Crystal	Space group	Functional	Remark	Highest Γ-point phonon frequency [cm-1]
Cl1 F3 Sn2	P2₁3	DFT (r2SCAN)	without LO-TO splitting	429